Crystal & Symmetry & Case & Functional & Remark & Result \\
\hline
Ba2O6PbSn & P4/mmm & - & DFT-PBE & doubtful & density of states within about 0.2 eV of the Fermi level 0.086 states/eV per atom \\
AgNa13Ni2O9 & P3 & - & PBE+U & - & volume 14 Å³/atom \\
Al6NbW & P4/mmm & - & DFT-PBEsol & - & energy of formation -0.3 eV/atom \\
HfIr2NbO8 & C2/m & - & DFT-PBEsol & - & density of states within about 0.4 eV of the Fermi level 0.310 states/eV per atom; shear modulus (Hill average) 78.85 GPa; Young's modulus (Hill average) 215.2 GPa \\
BEu6Mg23 & Fm-3m & - & PBE+U & - & lattice constant a 14.73 Å \\
Al6CuNi4Pt & Pm & +1.5% uniaxial strain along [010] & DFT-PBEsol & - & density of states within about 0.4 eV of the Fermi level 0.327 states/eV per atom; energy relative to the unstrained cell 0.734 meV/atom; uniaxial stress, positive in tension 1.171 GPa \\
Ge5Si & Imm2 & +1% biaxial strain in the (001) plane, other dimensions held & DFT-PBEsol & - & lowest optical phonon at the zone centre (negative if imaginary) 76.57 cm⁻¹ \\
CuMnRbS2 & I-4m2 & -3% biaxial strain in the (001) plane & DFT-PBEsol & - & largest spin moment on one atom 3.966 μB \\
La2FeAlO6 & Fm-3m & - & SCAN & - & density of states within about 0.2 eV of the Fermi level 0.470 states/eV per atom; spin polarisation near the Fermi level -100 %; largest spin moment on one atom 0.851 μB \\
GeS4Sb2 & - & 2D slab, on the lattice of GeSb2Se4 & LDA (VWN) & doubtful & density of states within about 0.2 eV of the Fermi level 0.146 states/eV per atom \\
AlSe4V & - & 2D slab & DFT-PBEsol & - & mean distance to the nearest neighbour 2.477 Å; height between the outermost atoms 3.066 Å; lattice constant a 3.332 Å; lattice constant b 6.098 Å; mean distance from the Se site to its 3 nearest neighbours 2.498 Å \\
O6Sr2TiZr & P4mm & - & DFT-PBE & doubtful: it includes the strain energy of another functional's geometry & energy of formation -3.2 eV/atom \\